First-principles data

| crystal | symmetry | theory | formation energy [eV/atom] |
|---|---|---|---|
| Ti6AgAl | P-6m2 | r²SCAN | -0.08 |